## (10-11)-oriented Al3Cu2 surface [P-3m1, no. 164], 8.8 Å thick film
r²SCAN results
density of states N(E) averaged over approximately EF ± 0.2 eV: 0.370 states/eV per atom

## PtIrGeSi [Pmn2_1, no. 31]
vdW-DF2 results
density of states N(E) averaged over approximately EF ± 0.2 eV: 0.150 states/eV per atom

## VTiSi2 [Immm, no. 71]
RPBE results
density of states N(E) averaged over approximately EF ± 0.2 eV: 0.619 states/eV per atom
average band velocity magnitude at EF: 4.170 10⁵ m/s

## LiMg2 [R32], (10-10) surface, 7.9 Å film
LDA results
remark: doubtful
density of states N(E) averaged over approximately EF ± 0.2 eV: 0.523 states/eV per atom

## SiC [Ama2], (100) surface, 4.3 Å film
AM05 results
density of states N(E) averaged over approximately EF ± 0.2 eV: 0.249 states/eV per atom

## (100)-oriented orthorhombic platinum monosilicide surface [Pnma, no. 62], 11.1 Å thick film
PW91 results
density of states N(E) averaged over approximately EF ± 0.2 eV: 0.296 states/eV per atom

## Pt2Si [P-62m], (10-10) surface, 11.2 Å film
r²SCAN results
density of states N(E) averaged over approximately EF ± 0.2 eV: 0.254 states/eV per atom

## TiPBr [Pmmn, no. 59], freestanding sheet, 2 monolayers
LDA (VWN) results
density of states N(E) averaged over approximately EF ± 0.2 eV: 0.215 states/eV per atom